Simulation summary

Compound	Theory	Remark	Calculated Tauc gap [eV]	Refractive index at 633 nm
a-Al$_{0.4}$Si$_{0.4}$Ca$_{0.2}$O$_{1.011}$N$_{0.393}$	r²SCAN with HSE06's shift	a learned potential made the glass	5.28	1.738
amorphous Hf61Zr24Si15 oxide	r²SCAN with HSE06's shift	a learned potential made the glass	5.42	2.051